Computed values

| Formula | Space group | Case | Theory | Result |
|---|---|---|---|---|
| AgCu₃ | No. 166 | Li_Ag, Li doping level: 25% | mBEEF | average DOS within approximately ±0.4 eV of the Fermi level 0.283 states/eV per atom |
| Ba₂SiSe₄ | No. 11 | - | vdW-DF2 | theoretical maximum gap around the Fermi energy 2.265 eV; theoretical energy gap between occupied and unoccupied states 2.265 eV |